Computed values

wurtzite ZnSe (P63mc), bands: hse06, direction: fastest, kelvin: 300, field: 100, length: 50; ensemble Monte Carlo (on r2SCAN's valleys corrected by HSE06); transient electron drift velocity averaged over the initial 50 nm at 100 kV/cm 3.52 10⁷ cm/s; electron drift mobility in the field direction from Monte Carlo simulation 890 cm² V⁻¹ s⁻¹
Rb2PtTe2 (Immm), bands: hse06, direction: fastest, kelvin: 300, field: 100, length: 50; ensemble Monte Carlo (on r2SCAN's valleys corrected by HSE06); transient electron drift velocity averaged over the initial 50 nm at 100 kV/cm 0.53 10⁷ cm/s; electron drift mobility in the field direction from Monte Carlo simulation 66 cm² V⁻¹ s⁻¹